a silicon vacancy close to the interface between an Al<sub>2</sub>O<sub>3</sub> overlayer and 4H-SiC(0001) (3.3 Å into 4H-SiC from interface 1 (Si face, (0001), 4H-SiC/Al<sub>2</sub>O<sub>3</sub>), site bonded to 4 C) was studied in HSE06 hybrid DFT (remark: one site in one model; the defect moves or rebonds away from this site; this method missed its lab check; includes rebonding), where its offset ΔQ of the potential energy minima in the configuration coordinate diagram, +1/-1 equals 10.0 amu^½ Å.
A Ga atom (bonded to 5 O; to 4 O without the defect; 2.45 Å from the defect) at interstitial H (charge +1; as a hydroxyl; nearest metals Ga at 2.4 Å, Ga at 2.4 Å, Ga at 2.5 Å, Ga at 2.9 Å and Zn at 3.1 Å) in amorphous Ga-Zn oxide (Ga:Zn = 5:1) was studied in r2SCAN meta-GGA (remark: not checked against measurements; a learned potential made the glass; without the cell's charged background, about 0.2 eV higher per unit of positive charge; with the core hole its sign may differ), where its initial-state Ga 1s core-level binding energy shift relative to the Ga average in the defect-free film equals 0.67 eV and its Ga 1s binding energy shift without final-state effects, relative to the same atom in the absence of the defect equals 0.46 eV.
B on Bi's site in BiSbTe3 (P2/m) (an ordered alloy) was studied in r²SCAN+rVV10 with HSE06 band edges (remark: a further charge may be stable; this method missed its lab check), where its only stable charge state q equals 0.00 e.
One impact of a neutral 15 eV Ar atom on bare (0001) surface of β-Si<sub>3</sub>N<sub>4</sub> in a reconstructed form (normal incidence, aimed 0.1 Å from the highest atom (N), path passing 0.10 Å from N at the top and 1.47 Å from Si 0.6 Å below the top, slab at 0 K, depth below the host's highest atom (negative above)) was studied in r²SCAN molecular dynamics (remark: one trajectory, not a mean), where its distance from the projectile to the nearest atom at 1.3 fs equals 3.39 Å, its distance from the projectile to the nearest atom at 8.9 fs equals 2.75 Å, its distance from the projectile to the nearest atom at 16.8 fs equals 2.14 Å, its distance from the projectile to the nearest atom at 25.9 fs equals 1.82 Å, its distance from the projectile to the nearest atom at 50.4 fs equals 2.37 Å and its distance from the projectile to the nearest atom at 92.4 fs equals 2.30 Å.
The open [11-2] step on the (111) surface of Pt (#225) (10-fold coordinated Pt atom (neighbors within 3.32 Å) on the stepped (132) surface with 5.5 Å wide terraces and unreconstructed single-layer steps) was studied in GGA-PBEsol, where its outward relaxation perpendicular to the vicinal surface relative to the bulk-terminated position equals 0.14 Å, its mean bond strain with respect to the bulk crystal equals 0.3 % and its centre of the occupied d band (ε<sub>d</sub> − E<sub>F</sub>) equals -2.90 eV.
Within r²SCAN+rVV10 on r²SCAN geometries, the recoil ejection of HfF4 from the surface of rearranged form of fluorinated monoclinic HfO2(-111), with F, then modified (O replaced by 2 F: 4.6 per nm²) (whole-group outward normal kick of HfF<sub>4</sub> (shared ligands counted), surface bonds 2 Hf-F + 2 F-Hf, Hf depth 1.26 Å below the highest atom, 1.31 nm² cell at 0 K) (remark: not checked against measurements) is found to have a neutral HfF<sub>4</sub> removal energy at frozen geometry of 6.23 eV.
SiH2CH3 adsorbed on Co/Si-terminated CoSi(100) precovered with 0.6 iPr-dad per nm² (1.56 nm² cell, iPr-dad: 1,4-diisopropyl-1,4-diazabutadiene) was studied in rev-vdW-DF2, where its adsorbate net charge from Bader charge analysis equals 0.04 e, its adsorption-induced work function shift Δφ equals -0.07 eV and its highest unscaled harmonic adsorbate frequency ω<sub>max</sub> equals 3014 cm-1.
Within r²SCAN+rVV10, a single Ag adatom on bare anatase TiO2(101) is found to have a minimum adatom–O distance at the TS of the lowest-barrier hop of 2.40 Å, a height above the topmost atom of the clean surface at the saddle point of the lowest-barrier hop of 1.94 Å, a net Bader charge at the saddle point of the lowest-energy hopping path of 0.15 e and an unsigned Hirshfeld spin moment of the adatom in the transition state for the easiest hop of 0.68 μ_B.